DFT results

## O vacancy near the interface of SiO$_2$ on Si$_{0.25}$Ge$_{0.75}$(001) at its own lattice constant, 0.1 Å into the Si0.25Ge0.75 from interface 1, total charge 0, reaction: Si-Si + H2 → Si-H + H-Si
RPBE results
remark: one path at one site in one model; may include a change elsewhere in the stack; not checked against measurements
E$_{TS}$ − E(site⁰) − E(H$_2$, gas): 2.62 eV
energy of the reaction-path end point relative to the neutral site and H$_2$ at infinite separation: 0.81 eV

## O vacancy near the interface of a HfO$_2$ and SiO$_2$ bilayer on Si(110), HfO$_2$ outermost, 0.4 Å into the amorphous SiO2 from interface 3, the second interface of SiO2 with HfO2, total charge 0, reaction: Si-Si + H2 → Si-H + H-Si
RPBE results
remark: one path at one site in one model; not checked against measurements
E$_{TS}$ − E(site⁰) − E(H$_2$, gas): 2.80 eV
energy of the reaction-path end point relative to the neutral site and H$_2$ at infinite separation: 0.49 eV

## an O vacancy near the interface of SiO2 on the polar faces of 4H-SiC (model 3), 0.7 Å into the amorphous SiO2 from interface 1, the Si face, (0001), of 4H-SiC against SiO2, total charge 0, reaction: among the atoms of Si-Si + H2, a step that breaks H-H and forms Si-H and Si-H
RPBE results
remark: one path at one site in one model; a more direct path may be much lower; not checked against measurements
E$_{TS}$ − E(site⁰) − E(H$_2$, gas): 1.55 eV